First-principles data

wurtzite AlN, Pt dopant on an Al site, uncharged, 3 unpaired electrons per defect, mean over crystal directions
functional: HSE06 (partly with r2SCAN force constants) + T-matrix and Boltzmann transport
remark: the same calculation in r2SCAN missed its lab check; leaves out scattering by the defect's spin or reorientation
defect concentration for a 10% reduction in lattice thermal conductivity at 300 K: 2.1e+18 per cm³
defect concentration for a 50% reduction in lattice thermal conductivity at 300 K: 4.7e+19 per cm³

cubic BAs [F-43m], interstitial Mg, charge +2, no free-carrier scattering
functional: PBEsol (partly with r2SCAN force constants) + T-matrix and Boltzmann transport
remark: the same calculation in r2SCAN missed its lab check on dopants that give free carriers; from a small supercell, whose images affect the defect strongly
defect concentration for a 10% reduction in lattice thermal conductivity at 300 K: 4.9e+17 per cm³
defect concentration for a 50% reduction in lattice thermal conductivity at 300 K: 5.7e+18 per cm³

bixbyite In₂O₃, Fe at an interstitial site, charge state +2, 4 unpaired electrons, free-carrier scattering neglected
functional: PBEsol (partly with r2SCAN force constants) + T-matrix and Boltzmann transport
remark: the same calculation in r2SCAN missed its lab check on dopants that give free carriers; the defect's scattering is probably a little low; leaves out scattering by the defect's spin or reorientation; may not be converged in the phonon mesh; rough, as an atom is too loosely held to be harmonic
defect concentration for a 10% reduction in lattice thermal conductivity at 300 K: 8.6e+18 per cm³
defect concentration for a 50% reduction in lattice thermal conductivity at 300 K: 1.7e+20 per cm³

cubic C [No. 227], Al on a lattice site, charge state +1, 2 unpaired electrons, free-carrier scattering neglected
functional: HSE06 (partly with r2SCAN force constants) + T-matrix and Boltzmann transport
remark: the same calculation in r2SCAN missed its lab check on dopants that give free carriers; leaves out scattering by the defect's spin or reorientation; rough, as its spin state depends on the k-points
defect concentration for a 10% reduction in lattice thermal conductivity at 300 K: 1.3e+18 per cm³
defect concentration for a 50% reduction in lattice thermal conductivity at 300 K: 2.1e+19 per cm³

monoclinic ZrO2 [P21/c], vacancy on Zr's site, charge -4, no free-carrier scattering, averaged over directions
functional: HSE06 (partly with r2SCAN force constants) + T-matrix and Boltzmann transport
remark: the same calculation in r2SCAN missed its lab check on dopants that give free carriers; the defect's scattering is probably a little low; the change in the bonds probably reaches beyond the atoms calculated; the host's anharmonic force constants fit less well than usual; a lower structure may have been missed; this charge state may not be the stable one
defect concentration for a 10% reduction in lattice thermal conductivity at 300 K: 1.5e+19 per cm³
defect concentration for a 50% reduction in lattice thermal conductivity at 300 K: 2.2e+20 per cm³

α-Al₂O₃ [No. 167], Cr dopant on an Al site, uncharged, 3 unpaired electrons per defect, mean over crystal directions
functional: PBEsol (partly with r2SCAN force constants) + T-matrix and Boltzmann transport
remark: the same calculation in r2SCAN missed its lab check; leaves out scattering by the defect's spin or reorientation
defect concentration for a 10% reduction in lattice thermal conductivity at 300 K: 1.9e+20 per cm³

zinc-blende InP, Bi dopant on a P site, electrically neutral
functional: HSE06 (partly with r2SCAN force constants) + T-matrix and Boltzmann transport
remark: the same calculation in r2SCAN missed its lab check
defect concentration for a 10% reduction in lattice thermal conductivity at 300 K: 5.9e+17 per cm³
defect concentration for a 50% reduction in lattice thermal conductivity at 300 K: 2.6e+19 per cm³

rhombohedral ZnInGaO₄ [No. 160], Ta dopant on a Ga site, ordered structure, charge state +2, phonon-carrier scattering neglected, directionally averaged
functional: HSE06 (partly with r2SCAN force constants) + T-matrix and Boltzmann transport
remark: the same calculation in r2SCAN missed its lab check on dopants that give free carriers; the defect's scattering is probably a little low; the real, disordered material conducts heat much less well
defect concentration for a 10% reduction in lattice thermal conductivity at 300 K: 4.1e+19 per cm³
defect concentration for a 50% reduction in lattice thermal conductivity at 300 K: 6.8e+20 per cm³